First-principles data

[r²SCAN] InGaZnO4 in the amorphous state, O atom (neighbours Ga at 1.87 Å (which has 4 O), Zn at 1.97 Å (4 O), Zn at 2.04 Å (4 O), Zn at 2.16 Å (3 O); 2.62 Å from the defect) at an O vacancy holding two H (charge 0; as two H on metals; the missing O was bonded to 3 In and 1 Zn; nearest metals In at 1.8 Å, Zn at 2.0 Å, In at 2.2 Å, In at 2.6 Å and Ga at 3.5 Å) (remark: such values missed their lab check; a learned potential made the glass; includes a lasting rearrangement of the glass): ¹⁷O NMR quadrupolar coupling parameter C_Q = -3.07 MHz, quadrupolar asymmetry = 0.80